| Formula | Space group | Case | Functional | Remark | Result |
|---|---|---|---|---|---|
| (001)-oriented Sc2YN3 surface | Immm | 9.8 Å thick | PBEsol | - | avg. NN distance rNN 2.150 Å; z_max − z_min of the slab's atomic positions 8.050 Å; shortest interatomic distance d_min 2.114 Å |
| (100)-oriented Hf2CN surface | C2/m | 9.7 Å thick | PBE | - | avg. NN distance rNN 2.218 Å; z_max − z_min of the slab's atomic positions 8.009 Å; shortest interatomic distance d_min 2.182 Å |
| (110)-oriented RuNi surface | P4/mmm | 10.9 Å thick | PBEsol | - | avg. NN distance rNN 2.504 Å; z_max − z_min of the slab's atomic positions 8.948 Å; shortest interatomic distance d_min 2.469 Å |
| (110)-oriented α-calcium metal surface | - | 13.5 Å thick | PBEsol | doubtful | avg. NN distance rNN 3.791 Å; shortest interatomic distance d_min 3.770 Å |
| (10-10)-oriented Al3Ba3SiGe2 surface | R32 | 6.6 Å thick | PBE | - | avg. NN distance rNN 2.798 Å; z_max − z_min of the slab's atomic positions 4.830 Å; shortest interatomic distance d_min 2.436 Å |
| PbSrCl4 | - | (11-20) film, ≈8-Å-thick layer, film plane {110} in the underlying cubic frame, outermost Pb exchanged for Hg | PBE | - | avg. NN distance rNN 2.690 Å; vertical distance between the top and bottom atoms 5.662 Å; nearest-neighbor distance between a substituted site and the rest of the film 2.438 Å |
| In4Se3S | Pm | sheet, 1 layer | r2SCAN+D3(BJ) | - | avg. NN distance rNN 2.600 Å; vertical distance between the top and bottom atoms 5.378 Å; cell length a 3.978 Å; lattice constant b 6.885 Å |
| (11-20)-oriented IrRu surface | R-3m | 6.7 Å thick | r2SCAN | - | avg. NN distance rNN 2.579 Å; z_max − z_min of the slab's atomic positions 5.129 Å; shortest interatomic distance d_min 2.563 Å |
| MoWO6 | Pmc21 | sheet, layer count 2 | rVV10 | - | avg. NN distance rNN 1.791 Å; vertical distance between the top and bottom atoms 13.58 Å; average interlayer spacing 7.159 Å |
| (010)-oriented fergusonite yttrium orthoniobate surface | C2/c | 10.9 Å thick | PBEsol | - | avg. NN distance rNN 1.926 Å; z_max − z_min of the slab's atomic positions 10.10 Å; shortest interatomic distance d_min 1.838 Å |
| (10-10)-oriented CdZn2Mg3Te6 surface | P31m | 13.4 Å thick | r2SCAN | - | avg. NN distance rNN 2.679 Å; z_max − z_min of the slab's atomic positions 11.73 Å; shortest interatomic distance d_min 2.570 Å |
| (10-10)-oriented wurtzite aluminium nitride surface | - | 10.8 Å thick | PBE | - | avg. NN distance rNN 1.853 Å; z_max − z_min of the slab's atomic positions 8.972 Å; shortest interatomic distance d_min 1.779 Å |
| InGa2B2P5 | I-4m2 | (100) surface, 5.4 Å film | PBEsol | - | avg. NN distance rNN 2.146 Å; z_max − z_min of the slab's atomic positions 4.285 Å; shortest interatomic distance d_min 1.925 Å |
| (0001)-oriented D019 Ir3W surface | P63/mmc | 8.8 Å thick | r2SCAN | - | avg. NN distance rNN 2.635 Å; z_max − z_min of the slab's atomic positions 6.528 Å; shortest interatomic distance d_min 2.623 Å |
| (11-20)-oriented SnGe4SeTe4 surface | R3m | 6.3 Å thick | r2SCAN | - | avg. NN distance rNN 2.650 Å; z_max − z_min of the slab's atomic positions 4.174 Å; shortest interatomic distance d_min 2.529 Å |
| (110)-oriented CsCl-type FeCo surface | - | 12.1 Å thick | PBE | - | avg. NN distance rNN 2.431 Å; z_max − z_min of the slab's atomic positions 10.11 Å; shortest interatomic distance d_min 2.365 Å |